DFT results

We ran DFT-r2SCAN on the recoil ejection of HfCl4 from the surface of chlorine-modified reconstructed m-HfO2(001), with O replaced by 2 Cl (5.7 per 100 Å²) (HfCl4 incl. shared ligands, outward surface-normal kick, 2 Hf-O, 3 Cl-Hf surface bonds, Hf 2.26 Å below the top atom, 1.06 nm² cell, 0 K) and found that its average net atomic charge (Bader) per O atom bonded to it before the recoil is applied is -1.25 e.